First-principles data

According to TPSS, Ga$_{2}$AlPSb$_{2}$ in P3m1, no. 156 has a density of states within about 0.4 eV of the Fermi level of 0.053 states/eV per atom. According to PW91, O at the N position (O$_{\mathrm{N}}$) in Ti$_{2}$CN in R$\bar{3}$m, no. 166 (25% O) has a density of states within about 0.4 eV of the Fermi level of 0.346 states/eV per atom. At the GGA-PBEsol level, Au substituting for Ni in CoNi2Al3 in P-3m1 (16.7% Au) shows a density of states within about 0.4 eV of the Fermi level of 0.572 states/eV per atom. According to LDA, a neutral Pd vacancy defect (Vac$_{\mathrm{Pd}}$) in La-Pd-Ga compound LaPdGa$_{3}$ in I$\bar{4}$m2, no. 119 (25-atom cell) has a density of states within about 0.4 eV of the Fermi level of 0.421 states/eV per atom. At the GGA-PBE level, Zr at the La position (Zr$_{\mathrm{La}}$) in La-Pd-Au compound La$_{2}$Pd$_{5}$Au$_{5}$ in P$\bar{3}$m1, no. 164 (1 in 6) shows a density of states within about 0.4 eV of the Fermi level of 0.427 states/eV per atom. According to WC, the Sc-Ni compound ScNi$_{2}$ in Fd$\bar{3}$m, no. 227 (remark: doubtful: the average over energy may be far from the value at the Fermi level itself, and can even change the other way) has a density of states within about 0.4 eV of the Fermi level of 0.791 states/eV per atom. At the GGA-PBEsol level, a neutral Th vacancy defect (Vac$_{\mathrm{Th}}$) in thorium titanium boride (ThTiB$_{4}$) in Cmmm, no. 65 (24-atom cell) shows a density of states within about 0.4 eV of the Fermi level of 0.359 states/eV per atom. According to vdW-DF2, N at the S position (N$_{\mathrm{S}}$) in 1T-titanium disulphide (under +1.5% of biaxial strain in the (0001) plane, 1 in 18) (remark: doubtful: the average over energy may be far from the value at the Fermi level itself, and can even change the other way) has a density of states within about 0.4 eV of the Fermi level of 0.162 states/eV per atom. At the r2SCAN+rVV10 level, palladium zirconium tungsten sulfide (PdZrWS$_{6}$) in Cm, no. 8 shows a density of states within about 0.4 eV of the Fermi level of 0.183 states/eV per atom. According to GGA-PBEsol, CoPt$_{3}$Ge$_{2}$Si$_{2}$ in Pm, no. 6 has a density of states within about 0.4 eV of the Fermi level of 0.279 states/eV per atom. At the GGA-PBEsol level, a neutral Se-on-S antisite defect (Se$_{\mathrm{S}}$) (site 3 of 4) in Sn$_{4}$S$_{5}$TeSe$_{2}$ in Cm, no. 8 (24-atom cell) shows a density of states within about 0.4 eV of the Fermi level of 0.193 states/eV per atom. According to AM05, rock-salt ZrN in Fm-3m has a density of states within about 0.4 eV of the Fermi level of 0.323 states/eV per atom. According to r²SCAN, α-tin(II) oxide in P4/nmm, no. 129 has a density of states within about 0.4 eV of the Fermi level of 0.033 states/eV per atom. According to GGA-PBE, a neutral La vacancy defect (Vac$_{\mathrm{La}}$) in LaCrAsS in P4/nmm, no. 129 (32-atom cell) has a density of states within about 0.4 eV of the Fermi level of 0.419 states/eV per atom, a net spin moment of the cell of 0.001 μB and a largest spin moment on one atom of 3.498 μB. According to GGA-PBEsol, the Ni-Cu-Al compound Ni$_{2}$CuAl$_{3}$ in P4mm, no. 99 has a density of states within about 0.4 eV of the Fermi level of 0.321 states/eV per atom. According to GGA-PBEsol, Nb at the Zr position (Nb$_{\mathrm{Zr}}$) in zirconium titanium nitride (ZrTi$_{2}$N$_{3}$) in P$\bar{3}$m1, no. 164 (11.1% Nb) has a density of states within about 0.4 eV of the Fermi level of 0.385 states/eV per atom.